Calculated properties

FrYO2(11-20) surface (space group P63/mmc, No. 194), 3.5 Å thick layer by r2SCAN → electron affinity (EA) 1.06 eV
bismuth(III) telluride, neutral Te monovacancy (V_Te) (site 3 of 3) in a sheet, 30-atom supercell by r²SCAN+D3(BJ) → electron affinity (EA) 4.11 eV
NaBeP(100) surface (space group P4/nmm, No. 129), 13.1 Å thick layer by PBEsol → electron affinity (EA) 2.33 eV
strontia, (10-11)-oriented slab, ~15 Å thick by LDA → electron affinity (EA) 2.33 eV
Bi2Ge2O7(110) surface (space group C2/m, No. 12), 17.0 Å thick layer by HSE06 → electron affinity (EA) 3.52 eV
CaBi2O4(010) surface (space group C2/m, No. 12), 8.8 Å thick layer by SOGGA → electron affinity (EA) 2.68 eV
Hg3STe2(100) surface (space group Imm2, No. 44), 6.7 Å thick layer by r²SCAN+D4 → electron affinity (EA) 4.22 eV
Y2ScInN4 (space group Pmm2), (110) surface, 8.4 Å film by r2SCAN → electron affinity (EA) 2.87 eV
Ca2PbBr6, Se substituting for Br (next to 1 Ca and 2 Pb) in a sheet, 1 in 18 by HSEsol → electron affinity (EA) 6.33 eV
ordered W0.8Mo0.2S1.2Te0.8 (space group Cm, No. 8), 2D slab, 1L nanosheet by r²SCAN+D3(BJ) (remark: doubtful) → electron affinity (EA) 3.51 eV
ordered PbSnS1.5Te0.5(100) surface (space group P-1, No. 2), 20.7 Å thick layer by HSE06 (remark: doubtful: the cells may differ in a second way, such as a distortion that only some of them made, so their differences needn't come from the stated change) → electron affinity (EA) 4.17 eV
Cd2ZnWO6(010) surface (space group P21/c, No. 14), 5.5 Å thick layer by HSE06 → electron affinity (EA) 3.64 eV
Sc2InN3(001) surface (space group P4/nmm, No. 129), 13.6 Å thick layer by HSE06 → electron affinity (EA) 3.42 eV
ordered K0.5Li0.5CuCl2(001) surface (space group I222, No. 23), 12.0 Å thick layer by PBEsol → electron affinity (EA) 2.93 eV
HfGeN2O(010) surface (space group Cc, No. 9), 12.3 Å thick layer by PBEsol → electron affinity (EA) 2.97 eV
Sc2CF2 (space group R-3m, No. 166), 2D slab, 2 monolayers by r²SCAN+D3(BJ) → electron affinity (EA) 3.78 eV
SnHgSe2 (space group R3m), sheet, 2 layers by rev-vdW-DF2 (remark: doubtful) → electron affinity (EA) 4.53 eV
Ca2MgSe3(100) surface (space group Immm, No. 71), 6.1 Å thick layer by PBEsol+D3(BJ) → electron affinity (EA) 3.72 eV
CsHSe (space group R3m), (11-20) surface, 14.0 Å film by r2SCAN → electron affinity (EA) 1.42 eV
Pb4SnS5(110) surface (space group C2/m, No. 12), 7.8 Å thick layer by HISS+SOC → electron affinity (EA) 3.65 eV
ordered Mg0.2Cd0.4Zn0.4S(010) surface (space group Cm, No. 8), 5.9 Å thick layer by PBEsol → electron affinity (EA) 3.74 eV
MgCd3SSe3 (space group Cm), (010) surface, 6.4 Å film by TASK → electron affinity (EA) 2.75 eV
LaScNiS3(010) surface (space group P21/m, No. 11), 7.5 Å thick layer by r²SCAN+rVV10 → electron affinity (EA) 3.61 eV
manganese(II) carbonate(001) surface (space group P2/c, No. 13), 11.6 Å thick layer by r2SCAN (remark: not the ground state) → electron affinity (EA) 2.56 eV